DFT results

r2SCAN + spin-orbit coupling gives positive charge carriers (holes) in cubic Zn4B6O12S (I-43m, cubic) (remark: The holes are so heavy that they may hop rather than move in bands, which the calculation assumes) a thermoelectric power (TEP) at 900 K with doping of 1e+18 per cubic centimetre of 934 μV K⁻¹, a thermoelectric power (TEP) at 900 K with doping of 1e+19 per cubic centimetre of 736 μV K⁻¹, a thermoelectric power (TEP) at 900 K with doping of 1e+20 per cubic centimetre of 538 μV K⁻¹ and a thermoelectric power (TEP) at 900 K with doping of 1e+21 per cubic centimetre of 340 μV K⁻¹.